Calculated properties

Calculations on sodium radium silver arsenide (NaRaAgAs2) (F222, orthorhombic) with PET-MAD-S 1.6 (machine-learned potential) yield a mean atomic volume of 26 Å^3/atom.
Calculations on oxygen incorporated on the fluorine sublattice in palladium lead fluoride (PdPbF6) (R-3, rhombohedral) (1 in 24) with RS-DDH yield a computed ε(lowest unoccupied) − ε(highest occupied) of 3.093 eV, a net spin magnetic moment per cell of 1 μ_B and a highest spin magnetic moment among all atomic sites of 0.707 μ_B.
With DD-r2SCANH, we obtain for yttrium incorporated on the niobium sublattice in ilmenite-type lithium niobate (1 in 8) a computed largest E_g near the Fermi energy of 6.191 eV and a computed ε(lowest unoccupied) − ε(highest occupied) of 6.191 eV. When undoped LiNbO3 (R3c) is measured, the optical gap is 3.8 eV (optical absorption).
With HSE06 hybrid DFT, we obtain for manganese incorporated on the iron sublattice in As2 Cr3 Fe3 Ge1 (P31m, trigonal) (1 in 9) (remark: doubtful: the cell isn't fully relaxed) a DOS within ~0.4 eV of E_F of 0.258 states/eV per atom, a spin polarization near the Fermi level of 24.06 %, a net spin magnetic moment per cell of 55.9 μ_B and a highest spin magnetic moment among all atomic sites of 3.781 μ_B.
Calculations on the (001) surface of CoVO4 (C2/m) (11.8 Å film) with HISS yield an electron affinity χ of 5.0 eV.
With r2SCAN meta-GGA, we obtain for molybdenum incorporated on the iron sublattice in iron monoboride (FeB) (Cmcm, orthorhombic) (1 in 12) a DOS within ~0.4 eV of E_F of 0.458 states/eV per atom, a spin polarization near the Fermi level of -42.66 %, a net spin magnetic moment per cell of 22.86 μ_B and a highest spin magnetic moment among all atomic sites of 2.253 μ_B.
Calculations on a neutral native silver interstitial in Ag6 O8 Te1 (R-3, rhombohedral) (30-atom cell) with GGA-PBEsol yield a DOS within ~0.4 eV of E_F of 0.347 states/eV per atom.
With GGA-PBEsol, we obtain for a (0001)-oriented intermetallic Ti4Co3 surface (P63/m, hexagonal) (10.5 Å film) a DOS within ~0.2 eV of E_F of 0.988 states/eV per atom.
Calculations on a (100)-oriented intermetallic SrMgZnGa2 surface (I-4m2, tetragonal) (4.4 Å film) with optB88-vdW yield a work function of 2.5 eV.
Calculations on a (100)-oriented intermetallic Fe2Ni5 surface (C2/c, monoclinic) (10.9 Å film) with HSE12s (remark: doubtful: it includes the strain energy of another functional's geometry) yield a surface energy per unit area of 1.6 J m-2.
With HSEsol, we obtain for a (11-20)-oriented intermetallic Y3PdAg2 surface (P-3m1, trigonal) (7.5 Å film) a DOS within ~0.2 eV of E_F of 0.717 states/eV per atom.
With GGA-PBEsol, we obtain for bromine incorporated on the selenium sublattice in a sheet of Pt1 S1 Se1 (1 in 12) an energy of substitution of 0.9 eV.
With vdW-DF3-opt2, we obtain for a (110)-oriented intermetallic Au3CuIn surface (P21/c, monoclinic) (8.7 Å film) a work function of 4.9 eV.
With r2SCAN+D3(BJ), we obtain for Al1 Sb1 Se4 (C2/m, monoclinic) a DOS within ~0.4 eV of E_F of 0.408 states/eV per atom.
Calculations on ordered Sc3Al0.5Ga0.5O (Fmmm, orthorhombic) with BEEF-vdW yield a computed E_g of 0.0 eV.
Calculations on copper incorporated on the platinum sublattice (site 1 of 4) in titanium platinum germanide (Ti2Pt9Ge) (P4/mmm, tetragonal) (1 in 18) with HSE06 hybrid DFT yield a DOS within ~0.4 eV of E_F of 0.289 states/eV per atom.